DFT results

We ran HISS on BaPt2As (I-42d) (at 0.5 GPa) (remark: doubtful) and found that its electronic density of states near the Fermi level (within about 0.2 eV) is 0.184 states/eV per atom.
We ran DFT-r2SCAN on In2 Ir1 (C2/m, No. 12) ((001) plane strained biaxially by +1.5%) and found that its electronic density of states near the Fermi level (within about 0.2 eV) is 0.442 states/eV per atom, its strain-induced change in total energy is 3.272 meV per atom and its average in-plane stress (tensile positive) is 1.582 GPa.
We ran DFT-r2SCAN on YPtAuAg (I-4m2) and found that its electronic density of states near the Fermi level (within about 0.2 eV) is 0.492 states/eV per atom and its average band velocity magnitude at E_F is 5.019 10⁵ m/s.
We ran DFT-r2SCAN on Ag3 Ge1 S4 (I-42m, No. 121) and found that its electronic density of states near the Fermi level (within about 0.2 eV) is 0.726 states/eV per atom.